HSE06 on r2SCAN geometries run on amorphous InGaZnO4, O atom (bonded to 1 In, 1 Ga and 2 Zn at 1.89 to 2.30 Å), defect-free, quenched sample 3 (remark: such values missed their lab check; a learned potential made the glass) finished: quadrupole coupling C_Q of ¹⁷O = 3.24 MHz